First-principles data

cubic Mn4Ni3CuP4 [P-43m, No. 215] by r²SCAN => calculated density 5.83 g/cm3, signed distance to the hull of all other phases (positive above) 168 meV per atom, atomization energy per atom 4.10 eV per atom, DOS(EF) 0.21 per eV per atom
CsCo(CO3)2 [R-3] by r²SCAN => calculated density 4.00 g/cm3, atomization energy per atom 5.29 eV per atom
monoclinic LiNi2O4 [P2/m, No. 10] by r²SCAN => calculated density 4.74 g/cm3, signed distance to the hull of all other phases (positive above) 45 meV per atom, atomization energy per atom 4.48 eV per atom
trigonal PbCd2Se4 [P-3m1, No. 164] by r²SCAN => calculated density 5.74 g/cm3, signed distance to the hull of all other phases (positive above) 195 meV per atom, atomization energy per atom 2.59 eV per atom
orthorhombic LuAlO3 [Pnma, No. 62] by r2SCAN+D3 => calculated density 8.45 g/cm3, signed distance to the hull of all other phases (positive above) -6 meV per atom; vs observed: density 8.34 g/cm³ (perovskite, single crystal)
tetragonal CuGaI4 [I-42m, No. 121] by r2SCAN+rVV10 => calculated density 5.10 g/cm3, signed distance to the hull of all other phases (positive above) -23 meV per atom, atomization energy per atom 2.61 eV per atom
layered LiVO2 by r²SCAN => calculated density 4.25 g/cm3, signed distance to the hull of all other phases (positive above) 32 meV per atom, atomization energy per atom 5.53 eV per atom; vs observed: density 4.4 g/cm³
SrMn(PO4)2 [C2/m] by r2SCAN+U => calculated density 3.76 g/cm3, signed distance to the hull of all other phases (positive above) -14 meV per atom
monoclinic RuTeSe [P2/m, No. 10] by r²SCAN => calculated density 8.12 g/cm3, atomization energy per atom 4.08 eV per atom, DOS(EF) 0.03 per eV per atom
tetragonal RbKSmNbO5 [P4/nmm, No. 129] by r²SCAN => calculated density 4.94 g/cm3, signed distance to the hull of all other phases (positive above) 15 meV per atom
double perovskite Sr2YTaO6 by r²SCAN => calculated density 6.38 g/cm3, signed distance to the hull of all other phases (positive above) -50 meV per atom, atomization energy per atom 6.74 eV per atom
Ba2ZrTiO6 [Fm-3m] by r2SCAN+U => calculated density 6.15 g/cm3, signed distance to the hull of all other phases (positive above) -3 meV per atom
V2GaC [P63/mmc] by r²SCAN => calculated density 6.47 g/cm3, atomization energy per atom 5.54 eV per atom, DOS(EF) 0.58 per eV per atom; vs observed: density 6.39 g/cm³ (theoretical density from lattice parameters)
tetragonal Lu3YN4 [P4/mmm, No. 123] by r²SCAN => calculated density 10.19 g/cm3, signed distance to the hull of all other phases (positive above) 10 meV per atom, atomization energy per atom 6.56 eV per atom
W3Re3Os2Al8 [P4mm] by r²SCAN => calculated density 12.27 g/cm3, atomization energy per atom 6.09 eV per atom, DOS(EF) 0.33 per eV per atom
orthorhombic Ba4NiSbO8 [Cmmm, No. 65] by r2SCAN+U => calculated density 6.52 g/cm3, signed distance to the hull of all other phases (positive above) -27 meV per atom
monoclinic Mn2Fe3F15 [C2, No. 5] by r2SCAN+U => calculated density 3.69 g/cm3, signed distance to the hull of all other phases (positive above) 8 meV per atom
monoclinic BiBO3 [P21, No. 4] by r2SCAN+rVV10 => calculated density 6.86 g/cm3, signed distance to the hull of all other phases (positive above) 94 meV per atom, atomization energy per atom 5.43 eV per atom
hexagonal YHSe [P-6m2, No. 187] by r2SCAN+rVV10 => calculated density 5.66 g/cm3, signed distance to the hull of all other phases (positive above) -144 meV per atom
orthorhombic CuCr2Te2SeCl [Ima2, No. 46] by r²SCAN => calculated density 5.39 g/cm3, signed distance to the hull of all other phases (positive above) 79 meV per atom, atomization energy per atom 3.37 eV per atom, DOS(EF) 0.04 per eV per atom
monoclinic RuC3O4Br2 [Cm, No. 8] by r2SCAN+rVV10 => calculated density 3.18 g/cm3, atomization energy per atom 5.27 eV per atom
UMo13P9 [P-6m2] by r²SCAN => calculated density 8.70 g/cm3, signed distance to the hull of all other phases (positive above) 11 meV per atom, atomization energy per atom 5.34 eV per atom, DOS(EF) 0.45 per eV per atom
Ta2C [Pnnm] by GGA-PBE => calculated density 14.87 g/cm3, atomization energy per atom 8.62 eV per atom, DOS(EF) 0.27 per eV per atom; vs observed: Ta2C (hexagonal): density 15.1 g/cm³ (298 K), cohesive energy 8.58 eV per atom (atomization energy from thermochemical data at 298 K)
monoclinic Mg2Ir2Ge [C2/c, No. 15] by r²SCAN => calculated density 9.53 g/cm3, atomization energy per atom 4.78 eV per atom, DOS(EF) 0.15 per eV per atom
LuTaO4 [P21] by r²SCAN => calculated density 10.33 g/cm3, signed distance to the hull of all other phases (positive above) 60 meV per atom, atomization energy per atom 7.36 eV per atom; vs observed: LuTaO4 (phase not stated): density 9.75 g/cm³
trigonal SrMn3O6 [P-31m, No. 162] by r²SCAN => calculated density 4.55 g/cm3, atomization energy per atom 5.11 eV per atom
cubic Cu3AuZn4 [Im-3m, No. 229] by r²SCAN => calculated density 10.06 g/cm3, atomization energy per atom 2.73 eV per atom, DOS(EF) 0.232 per eV per atom
orthorhombic Ca2Pb [Pnma, No. 62] by r²SCAN => calculated density 4.88 g/cm3, signed distance to the hull of all other phases (positive above) -88 meV per atom, atomization energy per atom 3.05 eV per atom
CrF3 [Fd-3m] by r2SCAN+U => calculated density 2.75 g/cm3, signed distance to the hull of all other phases (positive above) 19 meV per atom; vs observed: CrF3 (rhombohedral, R-3c): density 3.8 g/cm³
Ca2FeNbO6 [R3] by r2SCAN+U => calculated density 4.53 g/cm3, signed distance to the hull of all other phases (positive above) 20 meV per atom
tetragonal BaMnPF [P4/nmm, No. 129] by r²SCAN => calculated density 4.87 g/cm3, signed distance to the hull of all other phases (positive above) -18 meV per atom, atomization energy per atom 4.63 eV per atom
orthorhombic Hf3Ni2Os3B2 [Pmc21, No. 26] by r²SCAN => calculated density 15.36 g/cm3, signed distance to the hull of all other phases (positive above) 18 meV per atom, atomization energy per atom 7.16 eV per atom, DOS(EF) 0.33 per eV per atom